At the HSE06 level, O4SrTm2 [Pnma, orthorhombic] (remark: 4f levels left out) shows a computed energy gap of 5.39 eV.